| Crystal | Symmetry | System | Theory | Work function [eV] |
|---|---|---|---|---|
| YCu2Ge2 | I4/mmm | (103) surface | DFT-PBEsol | 4.14 |